First-principles data

* SiO$_2$(101) surface in the α-cristobalite phase with a silanol number of 4.9 OH/nm² (single silanols), etch step (*NH)Si(CH3)3 + H2O(g) → *NH2 + Si(CH3)3(OH)(g) (H2O breaking the last Si-N back bond), 1.63 nm² cell: HSE06-D3(BJ)//r2SCAN+rVV10 (remark: not checked against measurements) E$_{ads}$ = E(surface + reactant) − E(surface) − E(reactant) -0.69 eV, ΔE$_{rxn}$ with reactants and products at infinite separation 0.17 eV, rxn energy (sep. reactants → sep. products, best site found) -0.02 eV, ΔE (separated reactants → adsorbed products) -0.51 eV